Computed values

orthorhombic Ru3Ni(110) surface (space group Pmmm), film thickness 4.3 Å; GGA-PBEsol; average nearest-neighbor distance 2.497 Å; height difference between the highest and lowest nuclei in the film 2.087 Å; minimum atomic pair distance r_min 2.474 Å
orthorhombic SnGeSi4(010) surface (space group Imm2), H-terminated 18.0 Å slab; r²SCAN; film thickness t between the outermost non-hydrogen atom centers 16.22 Å; shortest distance between non-H atoms 2.355 Å